Simulation summary

Formula & Space group & System & Theory & Remark & Result \\
\hline
intermetallic TaSn (001) & P213 & film 13.5 angstroms in thickness & r²SCAN & - & DOS within ~0.2 eV of EF 0.444 states/eV per atom \\
Zr2GeSiO8 & P2/m & - & GW (G0W0 from HSE06) & - & calculated band gap 3.8 eV \\
Ge4S2SeTe & Cc & Bi dopant on a Te site (BiTe), on 1 of 4 sublattice sites & LDA & - & calculated width of the largest electronic gap close to EF 0.286 eV; calculated E_LUMO − E_HOMO 0.000 eV \\
intermetallic Co2PdNi6 & C2/m & - & GGA-PBEsol & - & DOS within ~0.2 eV of EF 1.233 states/eV per atom; spin polarisation of the electronic states near the Fermi level -73.51 %; GH 104.9 GPa; Hill Young's modulus EH 272.6 GPa; largest on-site spin moment 1.810 Bohr magnetons; isotropic Poisson ratio (VRH) 0.299 \\
Zr6CoAs2 (zirconium cobalt arsenide) & P31m & neutral Co self-interstitial (Co(i)), 27 atoms per supercell, pure elements as reference & HSE & doubtful: it includes the strain energy of another functional's geometry & defect formation energy 1.8 eV \\
ilmenite-type CuVO3 & R-3 & Sb substituting for Cu, 1 in 8 & AM05 & doubtful: it includes the strain energy of another functional's geometry & energy of substitution 1.0 eV \\
Ga3PAs2 & Pm & neutral As vacancy (VAs) (site 4 of 4), 24 atoms per supercell, pure elements as reference & PBEsol+D3(BJ) & - & defect formation energy 3.0 eV \\
Sc8As3Se4 & C2/m & - & HSE & - & DOS within ~0.4 eV of EF 0.368 states/eV per atom \\
intermetallic Ba2PtAuAl4 & - & (010) thin film, thickness ≈ 8 Å, indices referred to the ordered cell, Sn substituted for the outermost Al & HSE & doubtful: this k-mesh is coarse for a metal & vacuum work function 3.8 eV \\
ordered GaP0.2Sb0.8 & Imm2 & - & r²SCAN & - & volume per atom 27 Å^3/atom \\
Ru2Cu7Al3 & P3m1 & neutral Cu vacancy (next to 3 Al and 8 Cu), 36-atom cell & optB88-vdW & - & DOS within ~0.4 eV of EF 0.491 states/eV per atom \\
InSbSe3 & Cmc21 & - & HISS & - & me* 0.27 m0 \\
intermetallic MgLa2Pt2Al3 (010) & Cm & film 6.5 angstroms in thickness & r²SCAN & - & γ_surf 1.4 J/m^2 \\
MgBeSe2 & I-42d & (110) surface, 4.0 Å film & r²SCAN & - & conduction band minimum below the vacuum level 2.5 eV \\
RbAgC2 (rubidium silver carbide) & P4/mmm & (110) surface plane, film 12.6 angstroms in thickness & HISS & doubtful: it includes the strain energy of another functional's geometry & γ_surf 0.1 J/m^2 \\
LaY3Pd12 & P4/mmm & neutral Pd interstitial, 32-atom cell & r²SCAN & - & largest host-atom relaxation distance 1.171 Å \\
Ag3Zn6GaB2O12 & I222 & - & GAM & - & me* 0.26 m0 \\
intermetallic AlSn4 (001) & Ccce & film 13.2 angstroms in thickness & LDA & - & vacuum work function 4.5 eV \\
SrSn2Te3 (strontium tin telluride) & C2/m & (010) surface plane, film 20.5 angstroms in thickness & N12 & - & ionization energy 4.6 eV \\
Cr3C (chromium carbide) & Pnma & (001) surface plane, film 11.2 angstroms in thickness & GGA-PBEsol & - & γ_surf 3.3 J/m^2 \\
K2HgGeSe4 & I-42m & (100) surface, 7.9 Å film & HSE & - & conduction band minimum below the vacuum level 3.1 eV \\
Sr5BiAs2 (strontium bismuth arsenide) & Fmmm & Si dopant on an As site (SiAs), on 1 of 8 sublattice sites & r²SCAN & - & DOS within ~0.4 eV of EF 0.297 states/eV per atom \\
ZnIrF6 (zinc iridium fluoride) & R-3 & neutral antisite Ir on the Zn sublattice (IrZn), 32-atom supercell & GGA-PBEsol & - & DOS within ~0.4 eV of EF 0.556 states/eV per atom; spin polarisation of the electronic states near the Fermi level -44.56 %; M_tot per cell 2.965 Bohr magnetons; largest on-site spin moment 0.533 Bohr magnetons \\
intermetallic TiPtAg & P2/m & - & GGA-PBEsol & - & net magnetization 0.2 μB/atom \\
intermetallic Ti4Au4Al3In & Imm2 & - & HSE & doubtful: the average over energy may be far from the value at the Fermi level itself, and can even change the other way & DOS within ~0.4 eV of EF 0.526 states/eV per atom \\
ordered ZnTe0.5Se0.5 & P4mm & - & r²SCAN+rVV10+SOC & - & energy relative to the composition-weighted average of ZnTe and ZnSe in their P4/nmm forms 12.70 meV/atom \\
Y2Pd2Al & P4/mbm & - & HSE & doubtful: it includes the strain energy of another functional's geometry & heat of formation -1.0 eV per atom \\
InMnGaF6 (indium manganese gallium fluoride) & P312 & (11-20) surface plane, film 10.9 angstroms in thickness & r²SCAN & - & largest on-site spin moment 4.419 Bohr magnetons \\
intermetallic PdAg4Zn5 (101) & P4/mmm & film 6.0 angstroms in thickness & GGA-PBEsol & - & γ_surf 1.3 J/m^2 \\
ordered Sc0.5In0.5N & Pmmm & - & r²SCAN+D3(BJ) & - & calculated width of the largest electronic gap close to EF 1.616 eV; calculated E_LUMO − E_HOMO 1.616 eV \\
YSc7N8 (yttrium scandium nitride) & Fm-3m & neutral Sc vacancy (VSc) (site 1 of 2), 32-atom supercell & HSE & - & calculated E_LUMO − E_HOMO 0.000 eV \\
intermetallic ScZr2Al & P4/mmm & Hf dopant on a Zr site (HfZr), doped with 6.25% hafnium & r²SCAN+SOC & - & DOS within ~0.4 eV of EF 0.960 states/eV per atom \\